DFT results

Q: What does HSE06 hybrid DFT give for an O vacancy with added H and OH near the interface of nitrided SiO2 on the polar faces of 4H-SiC (0.9 Å into the amorphous SiO2 from interface 1, the Si face, (0001), of 4H-SiC against nitrided SiO2) (remark: one site in one model; a lower structure may be missing; not checked against measurements)?
A: The passivation reaction energy (negative if exothermic) exchanging atoms with H2 molecules and O2 molecules (Fermi level at mid-gap of 4H-SiC) is -4.42 eV and the passivation reaction energy (negative if exothermic) from H2O (Fermi level at mid-gap of 4H-SiC) is -1.80 eV.